DFT results

| compound | space group | system | method | remark | result |
|---|---|---|---|---|---|
| MgZr4In5 | P4/mmm | - | DFT-r2SCAN | - | mean atomic volume 22 Å^3/atom |
| ordered HfNBr0.5I0.5 | Pmm2 | - | r²SCAN+D3(BJ) | - | compression modulus 45 GPa |
| NbCoGe | Pnma | - | N12 | doubtful: it includes the strain energy of another functional's geometry | enthalpy of formation -0.7 eV/atom |
| Cu4SnO5 | I4/m | - | DFT-HSE06 | - | theoretical band gap Eg 0.0 eV |
| TiNbSi4 | F222 | -3.6% uniaxial strain along [010], other dimensions held | MACE-MPA-0 (machine-learned potential) | - | elastic strain energy 19.80 meV/atom; uniaxial stress (+ tensile, − compressive) -12.50 GPa |
| MgHf3Ir2NiIn2 | Amm2 | - | mBEEF | doubtful: it includes the strain energy of another functional's geometry | enthalpy of formation -0.6 eV/atom |
| half-Heusler TiNiGe | F-43m | +0.8% uniaxial strain along [111] | DFT (LDA) | - | mean atomic volume 14 Å^3/atom |
| Ni5Si | Cmmm | +1.6% biaxial strain in the (001) plane | DFT-r2SCAN | - | magnetic moment per atom 0.3 μ_B/atom |